DFT results

- red mercuric iodide (114) surface, outermost layer I, subsurface Hg, from the bulk band edges: HSE06 E_vac − E_VBM 6.86 eV
- lead titanium oxide Pb2Ti3O8 [C2/m, No. 12], (100) slab, outermost layer Pb, subsurface O, from the bulk band edges: HSE06 E_vac − E_VBM 4.98 eV
- KBiP2S7 (100) surface [P21/c, No. 14], outermost layer KS2, subsurface S, from the bulk band edges: HSE06 E_vac − E_VBM 6.12 eV
- half-Heusler TaCoSn [F-43m], (100) surface, ending in half a plane of Co over TaSn, from the bulk band edges: r2SCAN E_vac − E_VBM 4.44 eV